Computed values

When Fe at the Σ3 (112)[1-10] symmetric tilt grain boundary in fcc Cu (one solute atom per 0.63 nm²) is calculated with r2SCAN (remark: this method missed its lab check), the minimum segregation energy over all sites, relative to a substitutional site in bulk Cu (negative if bound) is -0.06 eV.